First-principles data

TiV3 in P4/nmm / DFT-LDA / average volume per atom 13.4 Å³/atom